crystal	space group	method	result
MgMoO3	Pnma	r2SCAN+U	crystal density 5.22 g/cc; E_hull (compound itself excluded from the hull) 84 meV/atom
LiMnRh4Al6	P-3m1	r2SCAN	crystal density 6.56 g/cc; E_hull (compound itself excluded from the hull) 20 meV/atom; cohesive energy per atom 4.88 eV per atom; DOS at EF 0.29 per eV per atom
MgBe6C2N2	P-4m2	r2SCAN	crystal density 2.59 g/cc; E_hull (compound itself excluded from the hull) 41 meV/atom; cohesive energy per atom 5.15 eV per atom
AgGa2As	Pm	r2SCAN+rVV10	crystal density 6.74 g/cc; E_hull (compound itself excluded from the hull) 59 meV/atom; cohesive energy per atom 3.24 eV per atom; DOS at EF 0.16 per eV per atom
BaIr2O5	P2_1/c	r2SCAN	crystal density 9.30 g/cc; E_hull (compound itself excluded from the hull) 70 meV/atom; cohesive energy per atom 5.24 eV per atom
BaTi3Ga5	Cm	r2SCAN	crystal density 5.76 g/cc; E_hull (compound itself excluded from the hull) 57 meV/atom; cohesive energy per atom 3.85 eV per atom
Bi4As2S3	P4/mmm	r2SCAN+rVV10	crystal density 7.74 g/cc; E_hull (compound itself excluded from the hull) 331 meV/atom; cohesive energy per atom 2.78 eV per atom; DOS at EF 0.79 per eV per atom
InMo3F12	P2_1/c	r2SCAN	crystal density 4.58 g/cc; E_hull (compound itself excluded from the hull) 1 meV/atom; cohesive energy per atom 4.49 eV per atom
AlCr4SiS8	P2_1	r2SCAN+U	crystal density 3.20 g/cc; E_hull (compound itself excluded from the hull) 32 meV/atom; DOS at EF 0.10 per eV per atom
Cs7KTl4Mn4Br8Cl16	C2	r2SCAN+rVV10	crystal density 4.27 g/cc; E_hull (compound itself excluded from the hull) 51 meV/atom; cohesive energy per atom 3.23 eV per atom
HgThMoSe6	P1	r2SCAN+rVV10	crystal density 6.75 g/cc; E_hull (compound itself excluded from the hull) 42 meV/atom; cohesive energy per atom 4.22 eV per atom
CrTaN2	R-3m	r2SCAN	crystal density 11.04 g/cc; E_hull (compound itself excluded from the hull) 237 meV/atom; cohesive energy per atom 6.13 eV per atom; DOS at EF 0.39 per eV per atom
Sn3Se5	Pm	r2SCAN+rVV10	crystal density 5.88 g/cc; E_hull (compound itself excluded from the hull) 15 meV/atom; cohesive energy per atom 3.43 eV per atom; DOS at EF 0.15 per eV per atom
Sc3ZrO6	P2_1/m	r2SCAN	crystal density 4.83 g/cc; E_hull (compound itself excluded from the hull) 70 meV/atom; cohesive energy per atom 7.16 eV per atom; DOS at EF 0.06 per eV per atom
Ta3V	Immm	r2SCAN	crystal density 14.38 g/cc; E_hull (compound itself excluded from the hull) 79 meV/atom; cohesive energy per atom 7.11 eV per atom; DOS at EF 1.20 per eV per atom
Mn2CrWO6	P1	r2SCAN+U	crystal density 6.55 g/cc; E_hull (compound itself excluded from the hull) 66 meV/atom